Calculated properties

r2SCAN run on MgRh2Ga [Fm-3m] finished: intrinsic resistivity at 300 K = 3.5 μΩ cm
r2SCAN run on MgPd2Cu [Fm-3m] finished: intrinsic resistivity at 300 K = 3.3 μΩ cm
r2SCAN run on PdCu4Sn [F-43m] finished: intrinsic resistivity at 300 K = 20.2 μΩ cm
r2SCAN run on TiNiCuAl [P-6m2], constrained to the ZrNiCuAl lattice finished: intrinsic resistivity at 300 K = 99.5 μΩ cm
PBEsol run on RhPt3 [P4/mmm] finished: intrinsic resistivity at 300 K = 9.8 μΩ cm
r2SCAN run on Zr2SiSb3 [P-4m2] finished: intrinsic resistivity at 300 K = 28.2 μΩ cm
r2SCAN run on SrRuSi3 [I4mm] finished: intrinsic resistivity at 300 K = 31.3 μΩ cm
r2SCAN run on Nb4AlGeC2 [P-6m2] finished: intrinsic resistivity at 300 K = 19.8 μΩ cm